Relaxed structures from a DFT study of interstitial O near the interface of Al2SiO5 on GaN(0001)

They can include metastable forms and reference structures, such as a clean host or a free molecule. Learned potentials proposed many of the starting structures, and made any amorphous part.

A periodic cell (Al60Ga150H8N150O153Si30, charge +2), relaxed in HSE06:
551
Lattice="11.037 11.47 0 -11.92 11.47 0 0.5053 -0.5656 23.5528" pbc="T T T"
N 0.465 1.701 0.023
N -0.322 4.742 0.013
N -1.133 7.816 0.034
N -4.201 8.608 0.028
N 1.015 10.135 0.035
N -10.452 10.186 0.032
N 9.36 10.896 0.048
N -1.645 19.342 0.002
N 2.699 3.939 0.096
N -3.41 5.562 0.11
O 4.107 9.407 0.059
N -2.077 10.87 0.069
N -8.316 12.385 0.069
N 3.151 12.42 0.072
N 0.033 13.141 0.052
N 2.248 15.463 0.101
N -3.858 17.033 0.051
Ga -7.819 7.552 0.54
Ga -3.45 12.194 0.504
Ga -6.521 12.924 0.546
Ga -4.346 15.2 0.541
Ga -3.051 20.552 0.532
Ga 1.432 5.272 0.61
Ga -4.772 6.852 0.64
Ga 3.671 7.487 0.574
Ga 0.63 8.315 0.616
Ga -5.591 9.838 0.555
Ga -8.626 10.553 0.604
Ga 8.009 12.209 0.564
Ga 4.941 12.983 0.595
Ga -1.242 14.492 0.621
Ga 7.111 15.217 0.57
Ga -7.414 15.943 0.613
Ga 4.055 16.008 0.613
Ga 0.962 16.793 0.63
Ga -2.047 17.496 0.561
Ga -5.251 18.256 0.595
Ga 0.137 19.849 0.621
Ga -0.818 2.99 0.663
Ga -1.62 6.027 0.655
Ga -2.498 9.071 0.695
Ga 5.857 10.005 0.656
Ga 2.734 10.657 0.674
Ga -11.812 11.4 0.679
Ga -0.333 11.39 0.711
Ga -9.669 13.644 0.699
Ga 1.789 13.699 0.706
N -3.889 3.747 2.529
N -7.865 7.571 2.528
N 3.631 7.587 2.518
N -5.616 9.883 2.526
N -3.44 12.164 2.481
N 8.023 12.169 2.519
N -6.516 12.909 2.512
N 4.943 12.934 2.544
N -4.322 15.218 2.506
N -2.102 17.521 2.526
N -5.202 18.294 2.545
N -3.029 20.571 2.495
N -0.796 2.981 2.595
N 1.434 5.302 2.557
N -1.654 6.048 2.59
N -4.756 6.822 2.59
N 0.585 8.332 2.555
N -2.51 9.101 2.617
N 5.828 9.908 2.563
N -8.712 10.618 2.562
N 2.756 10.635 2.587
N -11.833 11.384 2.6
N -0.336 11.386 2.625
N -9.633 13.658 2.62
N 1.845 13.68 2.625
N -1.232 14.462 2.572
N -7.41 15.968 2.567
N 4.063 15.984 2.57
N 0.979 16.784 2.576
N 0.108 19.82 2.553
Ga 0.523 1.695 3.249
Ga -2.572 2.481 3.196
Ga 2.747 3.991 3.198
Ga -0.331 4.77 3.209
Ga -3.44 5.536 3.194
Ga -6.537 6.307 3.182
Ga 4.956 6.287 3.175
Ga 1.888 7.063 3.226
Ga -1.189 7.826 3.227
Ga -4.306 8.604 3.202
Ga 7.152 8.596 3.194
Ga -7.385 9.345 3.178
Ga 4.072 9.355 3.215
Ga -10.475 10.125 3.216
Ga 0.99 10.114 3.244
Ga -2.123 10.902 3.216
Ga 9.344 10.879 3.183
Ga -5.192 11.653 3.182
Ga 6.272 11.686 3.222
Ga -8.274 12.392 3.209
Ga 3.189 12.426 3.241
Ga 0.077 13.186 3.248
Ga -3.006 13.946 3.168
Ga -6.079 14.696 3.173
Ga 5.384 14.725 3.197
Ga 2.298 15.491 3.206
Ga -0.787 16.254 3.196
Ga -3.87 17.004 3.158
Ga 1.432 18.554 3.22
Ga -1.674 19.308 3.162
N -2.557 2.472 5.139
N 2.743 3.991 5.148
N -0.329 4.763 5.149
N -3.433 5.531 5.144
N -6.536 6.303 5.136
N 4.947 6.296 5.123
N 7.154 8.6 5.136
N -7.4 9.357 5.141
N 9.362 10.884 5.134
N -5.193 11.655 5.138
N -2.994 13.942 5.123
N -6.083 14.705 5.126
N 5.387 14.713 5.143
N -0.781 16.242 5.143
N -3.874 17.004 5.116
N -1.664 19.315 5.122
N 0.536 1.697 5.187
N 1.877 7.065 5.162
N -1.199 7.837 5.168
N -4.314 8.602 5.152
N 4.068 9.355 5.155
N -10.49 10.129 5.163
N 0.99 10.125 5.181
N -2.108 10.898 5.16
N 6.273 11.66 5.16
N -8.286 12.406 5.162
N 3.183 12.411 5.181
N 0.094 13.175 5.191
N 2.297 15.472 5.159
N 1.423 18.547 5.166
Ga 0.092 -0.09 5.811
Ga 2.311 2.211 5.809
Ga -0.788 2.98 5.781
Ga -3.882 3.745 5.775
Ga 4.51 4.509 5.769
Ga 1.436 5.273 5.788
Ga -1.658 6.042 5.764
Ga -4.773 6.812 5.765
Ga 6.713 6.804 5.756
Ga -7.841 7.581 5.797
Ga 3.643 7.567 5.802
Ga 0.565 8.344 5.823
Ga -2.548 9.108 5.785
Ga 8.925 9.103 5.779
Ga -5.645 9.871 5.792
Ga 5.831 9.868 5.796
Ga -8.722 10.621 5.813
Ga 2.751 10.626 5.833
Ga -0.346 11.39 5.826
Ga -3.432 12.168 5.791
Ga 8.049 12.16 5.787
Ga -6.522 12.927 5.78
Ga 4.945 12.939 5.799
Ga 1.86 13.696 5.822
Ga -1.236 14.461 5.781
Ga -4.318 15.215 5.758
Ga 4.062 15.996 5.781
Ga 0.984 16.758 5.788
Ga -2.104 17.524 5.752
Ga 0.102 19.822 5.801
N -0.783 2.976 7.724
N -3.882 3.736 7.721
N 4.499 4.511 7.722
N 1.436 5.276 7.728
N -1.648 6.042 7.703
N -4.781 6.807 7.713
N 6.707 6.801 7.703
N -7.839 7.577 7.744
N 3.641 7.562 7.742
N -2.547 9.103 7.733
N 8.928 9.099 7.729
N -5.654 9.873 7.747
N 5.824 9.867 7.743
N -3.421 12.166 7.74
N 8.052 12.16 7.731
N -6.531 12.935 7.728
N 4.935 12.94 7.738
N -1.225 14.457 7.731
N -4.316 15.21 7.711
N 4.056 15.992 7.73
N 0.992 16.758 7.737
N -2.09 17.521 7.699
N 0.087 -0.091 7.774
N 2.305 2.21 7.776
N 0.579 8.359 7.769
N -8.73 10.622 7.778
N 2.75 10.618 7.79
N -0.347 11.381 7.788
N 1.861 13.684 7.786
N 0.118 19.837 7.759
Ga -0.325 4.757 8.336
Ga -3.432 5.542 8.287
Ga -1.201 7.833 8.331
Ga -5.199 11.668 8.346
Ga 6.272 11.669 8.336
Ga -0.77 16.241 8.346
Ga -3.866 17.008 8.296
Ga 0.524 1.7 8.382
Ga -2.542 2.477 8.361
Ga 2.745 4.009 8.395
Ga -6.542 6.293 8.399
Ga 4.949 6.28 8.384
Ga 1.884 7.048 8.392
Ga -4.32 8.586 8.352
Ga 7.159 8.58 8.352
Ga -7.412 9.339 8.433
Ga 4.069 9.325 8.425
Ga -2.125 10.875 8.41
Ga 9.349 10.874 8.403
Ga -8.276 12.399 8.402
Ga 3.193 12.398 8.414
Ga 0.079 13.177 8.389
Ga -2.983 13.952 8.37
Ga -6.093 14.722 8.355
Ga 5.375 14.729 8.364
Ga 2.306 15.488 8.394
Ga 1.44 18.543 8.383
Ga -1.649 19.304 8.353
Ga -10.488 10.145 8.454
Ga 0.991 10.139 8.467
N -3.413 5.553 10.207
N -3.844 17.016 10.223
N 0.508 1.697 10.347
N -2.532 2.492 10.321
N -0.319 4.745 10.276
N 4.948 6.255 10.338
N 1.882 7.031 10.327
N -1.163 7.823 10.258
N -4.325 8.57 10.293
N 7.151 8.564 10.291
N -5.199 11.692 10.277
N 6.259 11.695 10.259
N -2.968 13.965 10.336
N -6.099 14.74 10.305
N 5.368 14.744 10.312
N -0.751 16.235 10.3
N 1.446 18.544 10.32
N -1.619 19.295 10.293
N 2.722 4.011 10.371
N -6.55 6.268 10.361
N -7.412 9.315 10.397
N 4.07 9.285 10.38
N -2.157 10.863 10.385
N 9.308 10.873 10.373
N -8.269 12.399 10.371
N 3.191 12.384 10.385
N 0.062 13.17 10.353
N 2.296 15.484 10.364
N -10.495 10.185 10.467
N 0.983 10.167 10.482
Ga -3.877 3.8 10.824
Ga -1.641 6.05 10.781
Ga -2.09 17.518 10.836
Ga 2.29 2.202 10.884
Ga -4.764 6.781 10.869
Ga 6.723 6.774 10.877
Ga 0.579 8.318 10.926
Ga -5.625 9.879 10.896
Ga 5.847 9.876 10.88
Ga -3.464 12.183 10.947
Ga 7.991 12.189 10.932
Ga -6.501 12.941 10.927
Ga 4.957 12.942 10.924
Ga 1.843 13.682 10.886
Ga -4.318 15.269 10.857
Ga 0.991 16.789 10.949
Ga 0.132 19.815 10.942
Ga -0.778 3.006 10.968
Ga 4.492 4.508 11.015
Ga 1.387 5.283 10.998
Ga -2.552 9.02 10.974
Ga 8.912 9.039 10.986
Ga -0.425 11.411 11.029
Ga 11.045 11.411 11.017
Ga -1.216 14.487 10.973
Ga -7.848 7.533 11.112
Ga 3.634 7.496 11.082
Ga -8.665 10.618 11.117
Ga 2.818 10.584 11.108
Ga 4.053 15.984 11.05
H -2.367 8.69 12.461
H -2.862 20.271 12.496
O -1.684 5.751 12.602
O -5.453 10.248 12.629
O 6.088 10.305 12.589
O -3.882 3.833 12.681
O -4.646 6.389 12.653
O 0.978 8.17 12.743
O 1.786 13.563 12.747
O -4.316 15.29 12.714
O -2.128 17.159 12.681
O -5.078 17.868 12.668
O 2.264 2.038 12.754
O 3.553 6.955 12.843
O -3.548 12.502 12.833
O 7.884 12.54 12.812
O -6.417 13.275 12.8
O 5.008 13.297 12.786
O 0.749 16.97 12.85
O 0.485 19.746 12.756
O -0.391 0.357 12.874
O -0.37 3.14 12.866
O 4.169 4.138 12.885
O 1.047 5.428 12.915
O 3.299 10.389 12.883
O -8.205 10.629 12.91
O -0.819 11.837 12.889
O -0.803 14.649 12.885
O 3.696 15.63 12.937
O 3.113 18.582 12.899
Al -3.246 5.433 13.412
Al -4.755 13.711 13.412
Al 6.663 13.737 13.382
Al 0.615 1.763 13.504
Al 0.171 13.254 13.516
Al -0.771 16.337 13.466
Al -3.714 16.914 13.504
Al -0.532 4.795 13.576
Al -8.014 13.709 13.557
Al 3.416 13.716 13.598
Al 2.12 6.603 13.715
Al 9.066 11.64 13.827
Al 1.727 18.133 13.815
Al -2.387 11.575 13.852
O -3.283 9.994 14.019
Si -4.971 9.994 14.101
Si 6.449 10.082 14.101
O 8.14 10.093 14.129
Si 0.597 8.818 14.168
Si 0.128 20.344 14.206
Al -5.118 6.974 14.274
Al 6.35 7.07 14.256
Si 4.284 4.771 14.402
O 1.295 10.246 14.424
Si 2.856 10.795 14.359
Si -8.602 10.871 14.433
O -0.921 8.734 14.541
O -10.119 10.245 14.52
Si 3.81 16.214 14.475
O -2.228 4.446 14.586
O -3.332 6.92 14.592
O 5.923 8.665 14.636
O 3.029 12.353 14.618
O -3.802 18.532 14.592
O -1.402 20.364 14.571
O -5.475 8.579 14.664
O 5.508 5.663 14.833
O -8.37 12.449 14.771
Al -2.601 8.515 14.863
Al 8.851 8.623 14.907
O -3.134 16.022 14.908
O 5.113 17.023 14.852
O 6.613 14.056 15.039
O 2.877 5.361 15.061
O 1.369 7.608 15.056
O 5.98 11.226 15.112
O -4.636 13.83 15.089
O -7.696 14.717 15.083
O 2.503 16.991 15.138
O 0.766 19.064 15.081
O 0.829 1.678 15.165
O -5.362 11.11 15.166
O 0.347 13.17 15.193
O 3.599 14.708 15.158
O -0.695 16.816 15.216
O 9.262 12.27 15.374
O -0.228 5.398 15.517
O -2.1 12.045 15.462
O 3.507 10.266 15.83
O -7.897 10.311 15.864
Si -2.083 16.312 16.022
Si -1.726 4.807 16.062
Al 0.51 6.789 16.394
O -2.835 9.086 16.447
Al -0.329 18.323 16.408
Al 0.552 12.194 16.539
Si 6.151 13.941 16.521
O 8.636 9.007 16.57
Al -6.23 10.979 16.646
Al 5.1 11.075 16.593
Al -7.966 13.671 16.551
Si -5.075 13.887 16.579
Al 1.195 1.107 16.695
O -1.502 3.357 16.849
Al 2.608 4.709 16.829
O -6.396 12.894 16.816
O 4.825 12.986 16.831
Al 3.071 13.881 16.766
O 0.713 10.476 16.91
Al 9.047 12.885 16.895
O -1.736 15.009 16.901
O -2.144 17.707 16.923
O -2.278 5.936 17.001
O -10.651 10.793 17.016
Al -2.428 12.452 17.04
O 1.326 14.96 17.001
Al 2.293 16.536 17.018
O 1.46 3.416 17.073
O -5.298 15.318 17.234
O 2.18 12.393 17.279
O -9.07 12.549 17.344
O 6.114 15.325 17.305
O 1.795 6.159 17.442
O -0.234 7.957 17.422
Al 2.614 10.586 17.393
Al -8.784 10.703 17.43
O 7.33 13.118 17.395
O -0.71 19.739 17.387
O 0.956 17.673 17.455
O 3.975 3.821 17.598
O -4.009 13.062 17.558
O -4.948 10.023 17.746
O 6.493 10.145 17.657
Al -0.225 14.674 17.725
O -4.957 6.763 17.754
Si -3.363 9.54 17.843
Si 8.092 9.798 17.802
O 3.523 15.35 17.786
O 3.341 18.078 17.8
O -0.253 1.445 17.929
Al -0.027 3.271 17.857
O 6.919 6.905 17.877
O 4.218 7.211 17.883
O -0.697 12.764 17.87
Si 0.382 9.296 18.003
Si -0.033 21.02 17.993
O 8.898 11.245 18.14
O -9.461 9.119 18.239
O 4.179 10.741 18.196
O -7.213 10.793 18.217
O -2.547 11.019 18.234
Al -3.308 18.265 18.232
Al -3.278 6.62 18.279
O 2.014 9.011 18.255
Al 2.623 7.333 18.53
Al 1.865 18.83 18.507
Si -6.279 6.885 18.622
Al -6.409 15.555 18.564
Si 5.574 7.089 18.72
Al 5.053 15.532 18.657
O -3.137 8.322 18.873
O 8.398 8.673 19.02
O -0.304 10.032 19.227
Al -6.007 10.059 19.248
Al 5.491 10.244 19.239
Al 10.248 11.663 19.242
Al 6.971 13.206 19.152
O -0.766 21.693 19.235
O -0.447 4.143 19.265
Al -1.181 11.489 19.297
O -0.558 15.439 19.265
O -2.913 16.886 19.298
O -6.554 8.303 19.383
Al -4.439 13.201 19.39
O -2.932 5.299 19.459
O 5.452 5.632 19.544
O -2.542 2.53 19.632
O -2.862 14.081 19.568
O -5.831 14.228 19.6
O 4.882 17.02 19.628
O 5.549 8.469 19.71
O 6.568 11.613 19.71
O 5.712 14.254 19.717
Si -2.129 15.569 19.712
Si -1.975 4.108 19.813
O -4.789 11.501 19.89
O 1.635 18.465 20.136
O 2.294 6.924 20.154
Al 8.229 8.764 20.811
O -0.732 1.022 20.86
O -1.259 12.348 20.879
O -6.041 10.03 21.103
O 5.373 10.423 21.229
O 8.197 10.497 21.205
O -2.372 19.273 21.234
O 1.423 2.814 21.334
O 3.302 4.836 21.277
O -1.997 7.369 21.291
O -5.044 7.451 21.339
O -3.375 9.895 21.346
O 1.23 11.065 21.282
O -10.134 11.193 21.291
O 0.956 14.044 21.319
O -1.831 15.277 21.343
O 1.871 16.223 21.327
O -1.574 3.769 21.413
O 0.235 5.879 21.386
O 0.433 8.513 21.432
O -8.443 9.164 21.363
O 3.085 9.211 21.426
O -4.338 13.28 21.369
O 4.085 13.998 21.448
O -0.346 17.471 21.369
O -0.009 20.124 21.439
Al -2.137 2.026 21.543
Al -5.748 5.843 21.544
Al 5.713 5.754 21.523
Si 2.889 6.374 21.52
O 7.098 6.889 21.451
Al -6.808 8.454 21.516
Si -4.663 10.848 21.472
Si 6.781 11.28 21.478
O 7.04 13.043 21.511
Al -2.534 13.606 21.503
O -7.33 13.748 21.494
Al -0.014 15.725 21.538
O -5.32 15.759 21.506
O 6.242 15.83 21.541
Si 2.073 17.836 21.534
O 3.675 18.164 21.538
O 4.415 7.025 21.599
Al 4.815 8.758 21.608
Si -5.756 14.23 21.579
Si 5.691 14.317 21.573
Al 0.89 1.117 21.716
Al 0.188 4.184 21.682
Al -3.486 8.158 21.667
Al 0.368 12.463 21.75
Al 3.167 3.218 21.801
Si -0.508 7.243 21.819
Si 1.594 9.591 21.809
Si -9.857 9.684 21.812
Al 2.557 14.683 21.821
Si -0.966 18.871 21.801
N 6.941 8.155 22.078
H -2.93 5.001 22.646
H -1.589 10.241 22.604
H 9.854 10.366 22.582
H -7.83 11.864 22.603
H 3.64 11.851 22.606
H -3.405 16.489 22.586
N 2.426 6.513 23.304
N -4.713 11.117 23.27
N -2.047 1.923 23.439
N 6.742 11.159 23.374
N -2.461 13.4 23.408
N 1.871 18.019 23.356
N -5.984 5.716 23.541
N 5.46 5.673 23.538
N 7.483 8.072 23.471
N -6.812 8.738 23.499
N -5.611 14.115 23.466
N 5.838 14.155 23.453
N -0.225 15.662 23.496
